Simulation summary

Task: estimate the TASK result for an O vacancy plus N close to the interface between amorphous SiO2 and β-phase Ga2O3(-201) (β-Ga2O3, d = 1.0 Å from interface 1) (remark: one site in one model; the passivant doesn't stay bonded at the defect; includes a wider rearrangement of the stack; the same calculation in HSE06 missed its lab check).
Answer: (+5/+4) charge-state transition level above the valence-band edge of β-Ga2O3 0.15 eV and (+4/-1) charge-state transition level above the valence-band edge of β-Ga2O3 1.11 eV